At the LAK + Landauer transport level, the bcc W(110)/Ti-terminated NaCl-type TiN(111) (7 atomic layers)/bcc W(110) stack (stack given from the bottom up, 10/9/10 in-plane cell matching, maximum strain 1.3%, parallel close-packed rows) (remark: the same calculation in r2SCAN missed its lab check on sharp joins of pure metals; an idealized interface) shows an AR of 2.82 fΩ m², a mean electron reflection probability of 66.7 % and a conductance per area from the Landauer formula of 0.2364 ×10¹⁵ S/m².

According to PBEsol + Landauer transport, the Σ43 (335)[1-10] symmetric tilt grain boundary in fcc Cu (remark: the same calculation in r2SCAN missed its lab check) has an AR of 0.139 fΩ m², a mean electron reflection probability of 13.5 % and a conductance per area from the Landauer formula of 0.9697 ×10¹⁵ S/m².

According to PBEsol + Landauer transport, the bcc Mo(110) / 4 atomic planes of fcc Al(111) / bcc Mo(110) junction (listed bottom to top, strain ≤ 2.8%, close-packed rows parallel) (remark: the same calculation in r2SCAN missed its lab check on sharp joins of pure metals; an idealized interface; a layer is distorted or partly rebuilt) has an AR of 1.22 fΩ m², a mean electron reflection probability of 59.6 % and a conductance per area from the Landauer formula of 0.4866 ×10¹⁵ S/m².

At the r2SCAN + Landauer transport level, the fcc Al bicrystal boundary of Σ3 asymmetric tilt type, (445̄)∥(2̄2̄7), tilt axis [11̄0] (remark: this method missed its lab check) shows an AR of 0.254 fΩ m², an electron reflection coefficient R (mean), (445̄) side incidence of 25.2 %, an electron reflection coefficient R (mean), (2̄2̄7) side incidence of 27.7 % and a conductance per area from the Landauer formula of 1.043 ×10¹⁵ S/m².

At the LAK + Landauer transport level, the bcc tungsten (110) junction containing 12.3 nitrogen atoms per square nanometre at the interface (stack given from the bottom upwards, close-packed rows aligned) (remark: the same calculation in r2SCAN missed its lab check on sharp joins of pure metals; an idealized interface) shows an AR of 1.42 fΩ m², a mean electron reflection probability of 49.8 % and a conductance per area from the Landauer formula of 0.3499 ×10¹⁵ S/m².

At the LAK + Landauer transport level, the Σ75 (7-51)[11-2] symmetric tilt grain boundary in CsCl-type NiAl (remark: the same calculation in r2SCAN missed its lab check on pure metals' clean boundaries; may depend on the cell's size) shows an AR of 0.669 fΩ m², a mean electron reflection probability of 40.8 % and a conductance per area from the Landauer formula of 0.6103 ×10¹⁵ S/m².

According to r2SCAN + Landauer transport, the Σ11 (113)[1-10] symmetric tilt grain boundary in bcc Mo (remark: this method missed its lab check; may not be converged) has an AR of 0.856 fΩ m², a mean electron reflection probability of 51.1 % and a conductance per area from the Landauer formula of 0.5968 ×10¹⁵ S/m².

At the PBEsol + Landauer transport level, the Σ19 (331)[1-10] symmetric tilt grain boundary in fcc Rh (remark: the same calculation in r2SCAN missed its lab check) shows an AR of 0.453 fΩ m², a mean electron reflection probability of 50.7 % and a conductance per area from the Landauer formula of 1.120 ×10¹⁵ S/m².

According to LAK + Landauer transport, the Σ5 (001) twist grain boundary in rock-salt TiC (remark: the same calculation in r2SCAN missed its lab check on pure metals' clean boundaries) has an AR of 44.6 fΩ m², a mean electron reflection probability of 93.2 % and a conductance per area from the Landauer formula of 0.02090 ×10¹⁵ S/m².

According to r2SCAN + Landauer transport, the asymmetric 74° grain boundary (-2 -8 5)/(6 -2 9) in L10 TiAl (remark: this method missed its lab check on pure metals' clean boundaries; a lower structure may exist; a form of nearly equal energy has another resistance; without spin, though a magnetic state lies lower) has an AR of 1.35 fΩ m², an electron reflection coefficient R (mean), (2̄ 8̄ 5) side incidence of 54.0 %, an electron reflection coefficient R (mean), (6 2̄ 9) side incidence of 52.2 % and a conductance per area from the Landauer formula of 0.3929 ×10¹⁵ S/m².

At the PBEsol + Landauer transport level, the hcp Ru(0001) / D022 Al3Hf(112) junction (written bottom/top, 14:3 surface unit cells matched, mismatch strain up to 2.9%, each crystal twisted by 25° from the previous one (close-packed rows)) (remark: the same calculation in r2SCAN missed its lab check on sharp joins of pure metals; an idealized interface) shows an AR of 2.34 fΩ m², a 1 − T̄ for electrons incident from the lower Ru (T̄ = mean transmission probability) of 83.9 %, a mean electron reflection probability for incidence from the upper Al₃Hf of 42.6 % and a conductance per area from the Landauer formula of 0.2703 ×10¹⁵ S/m².

At the PBEsol + Landauer transport level, the fcc Cu(111) / Hf-terminated CuAl2-type Hf2Si(110) junction (written bottom/top, 13:3 surface unit cells matched, mismatch strain up to 0.9%, each crystal twisted by 11° from the previous one (close-packed rows)) (remark: the same calculation in r2SCAN missed its lab check on sharp joins of pure metals; an idealized interface) shows an AR of 3.64 fΩ m², a 1 − T̄ for electrons incident from the lower Cu (T̄ = mean transmission probability) of 84.4 %, a mean electron reflection probability for incidence from the upper Hf₂Si of 42.6 % and a conductance per area from the Landauer formula of 0.1743 ×10¹⁵ S/m².

At the PBEsol + Landauer transport level, the Σ75 (7-51)[11-2] symmetric tilt grain boundary in rock-salt TiN (remark: the same calculation in r2SCAN missed its lab check on pure metals' clean boundaries) shows an AR of 0.794 fΩ m², a mean electron reflection probability of 49.9 % and a conductance per area from the Landauer formula of 0.6288 ×10¹⁵ S/m².

At the r2SCAN + Landauer transport level, the bcc Mo(110)/N-terminated NaCl-type TiN(111) (3 atomic layers)/bcc Mo(110) stack (stack given from the bottom up, 10/9/10 in-plane cell matching, maximum strain 0.9%, parallel close-packed rows) (remark: this method missed its lab check on sharp joins of pure metals; an idealized interface) shows an AR of 2.34 fΩ m², a mean electron reflection probability of 72.8 % and a conductance per area from the Landauer formula of 0.3106 ×10¹⁵ S/m².

According to PBEsol + Landauer transport, the hcp Ru(0001) / 4 atomic planes of rock-salt TiC(001) / hcp Ru(0001) junction (listed from the bottom up, matched at 15:10:15 surface cells, strained by up to 1.8%, each crystal's close-packed rows turned from the last one's by 4° then 4°) (remark: the same calculation in r2SCAN missed its lab check on sharp joins of pure metals; an idealized interface) has an AR of 2.60 fΩ m², a mean electron reflection probability of 81.4 % and a conductance per area from the Landauer formula of 0.3134 ×10¹⁵ S/m².

At the PBEsol + Landauer transport level, the Σ7 (321)[-111] symmetric tilt grain boundary in fcc Ir (remark: the same calculation in r2SCAN missed its lab check) shows an AR of 0.724 fΩ m², a mean electron reflection probability of 59.4 % and a conductance per area from the Landauer formula of 0.8195 ×10¹⁵ S/m².

According to LAK + Landauer transport, the 60-degree asymmetric grain boundary joining (1 2 0) and (1̄ 5 0) planes in TiSi₂ with the C54 structure (cell setting with a < b < c) (remark: the same calculation in r2SCAN missed its lab check on pure metals' clean boundaries) has an AR of 1.91 fΩ m², an electron reflection coefficient R (mean), (1 2 0) side incidence of 55.2 %, an electron reflection coefficient R (mean), (1̄ 5 0) side incidence of 53.6 % and a conductance per area from the Landauer formula of 0.2846 ×10¹⁵ S/m².

At the LAK + Landauer transport level, the fcc Ir(111) / CsCl-type RhAl(110) junction (listed from the bottom up, matched at 15:8 surface cells, strained by up to 1.6%, close-packed rows parallel) (remark: the same calculation in r2SCAN missed its lab check on sharp joins of pure metals; an idealized interface) shows an AR of 2.55 fΩ m², a 1 − T̄ for electrons incident from the lower Ir (T̄ = mean transmission probability) of 86.5 %, a mean electron reflection probability for incidence from the upper RhAl of 39.5 % and a conductance per area from the Landauer formula of 0.2469 ×10¹⁵ S/m².

According to r2SCAN + Landauer transport, the Σ53 (6-41)[11-2] symmetric tilt grain boundary in CsCl-type IrAl (remark: this method missed its lab check on pure metals' clean boundaries; may not be converged) has an AR of 8.24 fΩ m², a mean electron reflection probability of 71.9 % and a conductance per area from the Landauer formula of 0.08730 ×10¹⁵ S/m².

At the LAK + Landauer transport level, the MoSi₂(110)/N/MoSi₂(110) contact (C11b leads, 11.3 N atoms/nm²) (stack given from the bottom upwards, close-packed rows aligned) (remark: the same calculation in r2SCAN missed its lab check on sharp joins of pure metals; an idealized interface; sensitive to the cell, as the crystal has few channels; a lower structure may exist) shows an AR of 42.2 fΩ m², a mean electron reflection probability of 81.5 % and a conductance per area from the Landauer formula of 0.01931 ×10¹⁵ S/m².

At the LAK + Landauer transport level, the Σ35 (513)[11-2] symmetric tilt grain boundary in fluorite CoSi2 (remark: the same calculation in r2SCAN missed its lab check on pure metals' clean boundaries) shows an AR of 3.03 fΩ m², a mean electron reflection probability of 70.7 % and a conductance per area from the Landauer formula of 0.2330 ×10¹⁵ S/m².

According to LAK + Landauer transport, 7 H atoms per nm² between two hcp Ru(0001) crystals (stack given from the bottom upwards, close-packed rows aligned) (remark: the same calculation in r2SCAN missed its lab check on sharp joins of pure metals; an idealized interface) has an AR of 0.0755 fΩ m², a mean electron reflection probability of 11.3 % and a conductance per area from the Landauer formula of 1.500 ×10¹⁵ S/m².

According to PBEsol + Landauer transport, hcp Zr (303̄1)[12̄10] symmetric tilt boundary (remark: the same calculation in r2SCAN missed its lab check; a lower structure may exist; may depend on the cell's size) has an AR of 2.02 fΩ m², a mean electron reflection probability of 51.0 % and a conductance per area from the Landauer formula of 0.2520 ×10¹⁵ S/m².

According to r2SCAN + Landauer transport, the hcp Ti (314̄1) twin boundary (remark: this method missed its lab check; may depend on the cell's size) has an AR of 3.37 fΩ m², a mean electron reflection probability of 67.0 % and a conductance per area from the Landauer formula of 0.1990 ×10¹⁵ S/m².